First-principles data

Within r²SCAN, hexagonal U2ReSi3 (P63/mmc) is found to have a size of the spin moment per uranium atom with spin-orbit interaction included of 1.05 Bohr magnetons and a total spin magnetic moment with spin-orbit coupling of 2.82 μB per formula unit. Within r²SCAN, tetragonal MnPt6Au (P4/mmm) is found to have a size of the spin moment per manganese atom with spin-orbit interaction included of 4.03 Bohr magnetons. Within r²SCAN, orthorhombic Sc2TaCo2 (Immm) is found to have a size of the spin moment per cobalt atom with spin-orbit interaction included of 0.43 Bohr magnetons. monoclinic Na2NpSe3 (C2/m) was studied in r2SCAN+rVV10, where its size of the spin moment per neptunium atom with spin-orbit interaction included equals 2.87 Bohr magnetons. Within r²SCAN, monoclinic Sc2Mn2Sn2C (C2/m) is found to have a size of the spin moment per manganese atom with spin-orbit interaction included of 2.88 Bohr magnetons. orthorhombic UWC2 (Pnma) was studied in r²SCAN, where its size of the spin moment per uranium atom with spin-orbit interaction included equals 0.79 Bohr magnetons. monoclinic UP2O8I (C2/m) was studied in r²SCAN, where its size of the spin moment per uranium atom with spin-orbit interaction included equals 0.82 Bohr magnetons. trigonal KCaNpCl6 (P-31c) was studied in r2SCAN+U, where its size of the spin moment per neptunium atom with spin-orbit interaction included equals 3.58 Bohr magnetons and its total spin magnetic moment with spin-orbit coupling equals 3.88 μB per formula unit. Within r2SCAN+U, monoclinic Rb2CrPu3O12 (C2/m) is found to have a size of the spin moment per chromium atom with spin-orbit interaction included of 2.24 Bohr magnetons, a size of the spin moment per oxygen atom with spin-orbit interaction included of 0.11 Bohr magnetons and a total spin magnetic moment with spin-orbit coupling of 7.81 μB per formula unit. Within r2SCAN+rVV10, KTl3Pu2Se6 (C2/m) is found to have a size of the spin moment per plutonium atom with spin-orbit interaction included of 4.09 Bohr magnetons. Within r2SCAN+rVV10, tetragonal KCmTe4 (P4/nbm) is found to have a Cm-site μ_spin magnitude (incl. SO coupling) of 6.73 Bohr magnetons. monoclinic KCrHfS4 (Pm) was studied in r²SCAN, where its size of the spin moment per chromium atom with spin-orbit interaction included equals 2.77 Bohr magnetons. Within r²SCAN, orthorhombic Hf6Fe5Ni (Immm) is found to have a size of the spin moment per nickel atom with spin-orbit interaction included of 0.45 Bohr magnetons. rhombohedral EuCd2I6 (R-3m) was studied in r2SCAN+rVV10, where its size of the spin moment per europium atom with spin-orbit interaction included equals 6.88 Bohr magnetons and its total spin magnetic moment with spin-orbit coupling equals 6.98 μB per formula unit. Within r2SCAN+U+rVV10, monoclinic MgV2I6 (C2/m) is found to have a size of the spin moment per vanadium atom with spin-orbit interaction included of 2.71 Bohr magnetons. cubic IrO2 (iridium oxide) (Pa-3) was studied in r²SCAN, where its size of the spin moment per iridium atom with spin-orbit interaction included equals 0.20 Bohr magnetons and its total spin magnetic moment with spin-orbit coupling equals 0.46 μB per formula unit. Within r²SCAN, monoclinic RbNiNpS4 (P21/m) is found to have a size of the spin moment per nickel atom with spin-orbit interaction included of 0.87 Bohr magnetons and a size of the spin moment per neptunium atom with spin-orbit interaction included of 2.66 Bohr magnetons. Within r²SCAN, monoclinic Cd2PdNpO6 (C2/m) is found to have a size of the spin moment per neptunium atom with spin-orbit interaction included of 0.87 Bohr magnetons and a total spin magnetic moment with spin-orbit coupling of 0.94 μB per formula unit. Within r2SCAN+U, monoclinic Sr2CrAmO6 (P21/c) is found to have a size of the spin moment per chromium atom with spin-orbit interaction included of 2.34 Bohr magnetons, a size of the spin moment per americium atom with spin-orbit interaction included of 3.85 Bohr magnetons and a total spin magnetic moment with spin-orbit coupling of 6.85 μB per formula unit. Within r2SCAN+U, Ra3Mn2RuO9 (R3m) is found to have a size of the spin moment per manganese atom with spin-orbit interaction included of 2.57 Bohr magnetons and a size of the spin moment per ruthenium atom with spin-orbit interaction included of 1.06 Bohr magnetons. Within r²SCAN, rhombohedral LiYbS2 (lithium ytterbium sulfide) (R-3m) is found to have a size of the spin moment per ytterbium atom with spin-orbit interaction included of 0.68 Bohr magnetons. Within r²SCAN, orthorhombic CsIrWO6 (Imma) is found to have a size of the spin moment per iridium atom with spin-orbit interaction included of 0.51 Bohr magnetons. Within r²SCAN, FeIrAs6 (C2/m) is found to have a size of the spin moment per iron atom with spin-orbit interaction included of 1.23 Bohr magnetons. monoclinic Na2Cr2US6 (C2/m) was studied in r²SCAN, where its size of the spin moment per chromium atom with spin-orbit interaction included equals 2.83 Bohr magnetons, its size of the spin moment per uranium atom with spin-orbit interaction included equals 1.74 Bohr magnetons and its total spin magnetic moment with spin-orbit coupling equals 7.88 μB per formula unit. Within r2SCAN+U, FeTaNbO6 (P42nm) is found to have a size of the spin moment per iron atom with spin-orbit interaction included of 3.49 Bohr magnetons. monoclinic TlCu(SeO4)(OH) (P21/m) was studied in r2SCAN+U, where its size of the spin moment per copper atom with spin-orbit interaction included equals 0.73 Bohr magnetons. Mn4AuC2As (P-6m2) was studied in r²SCAN, where its size of the spin moment per manganese atom with spin-orbit interaction included equals 2.36 Bohr magnetons. Within r²SCAN, orthorhombic La4TiSn8 (Pmm2) is found to have a size of the spin moment per titanium atom with spin-orbit interaction included of 0.93 Bohr magnetons. Within r2SCAN+rVV10, monoclinic Cs3ScPu2Te6 (C2/m) is found to have a size of the spin moment per plutonium atom with spin-orbit interaction included of 4.79 Bohr magnetons. Cs3Ce2AcTe6 (C2/m) was studied in r2SCAN+rVV10, where its size of the spin moment per cerium atom with spin-orbit interaction included equals 1.04 Bohr magnetons. Within r²SCAN, CeAgOTe (P4/nmm) is found to have a size of the spin moment per cerium atom with spin-orbit interaction included of 0.92 Bohr magnetons. monoclinic KPaTe2Cl (P21/m) was studied in r2SCAN+rVV10, where its size of the spin moment per protactinium atom with spin-orbit interaction included equals 0.88 Bohr magnetons.